A surface Zn atom (bonded to 3 O, and to O of the adsorbate; 0.9 Å below the adsorbate-free surface's top heavy atom) beside the adsorbed product of the step O-AlMeCl* + H2O → O-AlCl(OH)* + CH4 (earlier: AlMe2Cl monomer binds at O-H and loses Me as CH4) on a-InGaZnO4 with OH coverage of 6.9 nm⁻² (surface concentration Γ = 0.86 nm⁻²) was studied in r2SCAN on r2SCAN+rVV10 geometries (remark: one small patch, and a learned potential made the glass; the surface is metastable, as it has a lower form; the product may have lower forms), where its ground-state q_Bader(Zn) equals 1.30 e and its Bader charge on Zn in the core-hole state, including the charge of the hole equals 1.90 e.
An oxygen divacancy (V_O–V_O) in zincite (ZnO) (q = +2) was studied in r2SCAN (remark: the vacancy's electrons may be shared out unevenly), where its Bader effective charge of an individual Zn atom at a distance of 1.3 Å from the defect center equals 0.65 e, its mean Bader charge per atom for 2 Zn atoms lying 2.4 Å from the defect center equals 1.02 e, its Bader effective charge of an individual O atom at a distance of 2.6 Å from the defect center equals -1.26 e, its mean Bader charge per atom for 2 O atoms lying 2.7 Å from the defect center equals -1.26 e, its Bader effective charge of an individual O atom at a distance of 2.8 Å from the defect center equals -1.25 e and its Bader effective charge of an individual Zn atom at a distance of 2.9 Å from the defect center equals 1.20 e.
A Zn atom (bonded to 2 C, and to 2 O of the surface) of intact adsorbed ZnEt2 on bare monoclinic HfO2(-111) (coverage 0.76 per nm²) was studied in r2SCAN on r2SCAN+rVV10 geometries, where its ground-state q_Bader(Zn) equals 0.94 e, its Bader charge on Zn in the core-hole state, including the charge of the hole equals 1.50 e and its number of electrons gained by the adsorbate on core-hole formation from Bader analysis, which overestimates the charge transfer equals 0.20.
an extra Zn atom in densified amorphous SiO2 (charge 0, mean over cells' lowest sites) was studied in r2SCAN (remark: the glass is a bond-switching model), where its Bader effective charge of Zn, positive for electron loss equals 0.47 e and its M_tot equals 0 Bohr magnetons.